Simulation summary

[r2SCAN+rVV10] NaRaBaO (space group Cmm2): density = 3.62 g/cc, formation energy ΔE_cp relative to the most competing phases = 47 meV per atom, cohesion energy = 3.34 eV atom⁻¹, density of states at the Fermi level = 0.48 per eV per atom
[r2SCAN+rVV10] SiSeS (space group I212121): density = 3.25 g/cc, formation energy ΔE_cp relative to the most competing phases = 13 meV per atom, cohesion energy = 4.15 eV atom⁻¹; vs lab value: SiSeS (phase not stated): density = 2.67 g/cm³ (orthorhombic, shock-synthesised, X-ray density)